Computed values

We ran optPBE-vdW on intermetallic Ti2NiAl8 (P4/mmm, No. 123) (at the lattice parameters of Zr2NiAl8) and found that its mean density of states in a window of roughly ±0.4 eV centred on EF is 0.525 states/eV per atom.

We ran DFT (LDA) on TiSTe (P-6m2, No. 187) (at p = 4.5 GPa) and found that its magnetization M is 0.0 μB per atom.

We ran DFT-r2SCAN on ordered Hf0.5Ti0.5Nb4 (Cmmm, No. 65) and found that its lowest zone-center optical phonon frequency (negative if imaginary) is -33.04 cm⁻¹.

We ran DFT-r2SCAN on wurtzite-derived Zn3MoN4 and found that its first-shell Mo bond distance (max.) is 1.875 Å.

When ordered FrRb1.5K0.5H3 (Cm, No. 8) is calculated with PET-MAD-S 1.6 (machine-learned potential), the V/N is 29 Å³ per atom.

We ran DFT-PBEsol on titanium tin nitride (Ti2SnN) (P63/mmc, No. 194) and found that its single-crystal elastic constant C33 is 269.1 GPa, its single-crystal elastic constant C44 is 93.68 GPa, its Hill-averaged Poisson ratio is 0.267, its longitudinal sound speed in the polycrystalline material is 6.150 km/s, its transverse elastic wave velocity in the polycrystal is 3.469 km/s and its θD from elastic constants is 475.0 K.

We ran DFT-r2SCAN on WMo2O8 (P-3m1) (-1.5% biaxial strain in the (0001) plane) and found that its mean density of states in a window of roughly ±0.4 eV centred on EF is 0.257 states/eV per atom.

When LaGaOSeS (P21/m, No. 11) is calculated with DFT-HSE06, the V/N is 19 Å³ per atom.

We ran PET-OMat-S (machine-learned potential) on intermetallic CoAl (Pmmn, No. 59) and found that its V/N is 12 Å³ per atom.

We ran DFT (LDA) on HgGaAlS3Se (P1) and found that its formation energy is -0.7 eV per atom.

When lead tin oxide (Pb3SnO6) (R-3, No. 148) ([11-20] axis strained uniaxially by +2%) is calculated with r2SCAN+rVV10, the calculated direct band gap is 1.835 eV.

When ZrRu2Sn (Fm-3m) (+1% biaxial strain in the (001) plane) is calculated with HISS (remark: without LO-TO splitting), the highest optical phonon frequency at Γ is 236 cm⁻¹.

We ran DFT (LDA) on SrPb2S3 (P-3m1) (on the lattice of SrPb2Se3) and found that its calculated bandgap is 1.2 eV.

We ran MACE-MPA-0 (machine-learned potential) on intermetallic TaAuCu (P-6m2, No. 187) and found that its formation energy is 0.0 eV per atom.

We ran DFT-PBEsol on potassium lithium phosphide (KLi2P) (Pmmn, No. 59) (remark: doubtful) and found that its directionally averaged hole effective mass (harmonic mean) is 0.516 m0.

We ran DFT-r2SCAN on ordered Na1.5Li0.5O (P-4m2, No. 115) and found that its formation energy is -1.5 eV per atom.

When titanium indium tin carbide (Ti4InSnC2) (P-6m2, No. 187) is calculated with PET-MAD-S 1.6 (machine-learned potential), the single-crystal elastic constant C44 is 91.06 GPa, the Hill-averaged Poisson ratio is 0.205, the longitudinal sound speed in the polycrystalline material is 6.228 km/s, the transverse elastic wave velocity in the polycrystal is 3.792 km/s and the θD from elastic constants is 505.9 K.

We ran MS0 on CaSrMgMoO6 (F-43m, No. 216) and found that its V/N is 12 Å³ per atom.

We ran DFT (LDA) on BaSrGa2Al2 (P4mm) and found that its formation energy is -0.4 eV per atom.

We ran r2SCAN+rVV10 on ZrFePt2 (C2/m) and found that its mean density of states in a window of roughly ±0.4 eV centred on EF is 0.471 states/eV per atom, its DOS spin polarization near EF is -54.50 % and its maximum site-projected spin moment is 2.707 Bohr magnetons.

When CsYSeTe (R3m, No. 160) (at the lattice parameters of CsAcSeTe) is calculated with DFT-PBEsol, the εs is 20.

We ran DFT-r2SCAN on stannite-type Cu2CdSnTe4 and found that its formation energy is -0.3 eV per atom.

When intermetallic CaPt2Zn3 (P6/mmm, No. 191) is calculated with DFT-r2SCAN, the formation energy is -0.7 eV per atom.

We ran rVV10 on Hf3TeSe5 (P31m, No. 157) and found that its single-crystal elastic constant C13 is 10.65 GPa, its single-crystal elastic constant C33 is 39.54 GPa, its single-crystal elastic constant C44 is 10.74 GPa and its Hill-averaged Poisson ratio is 0.231.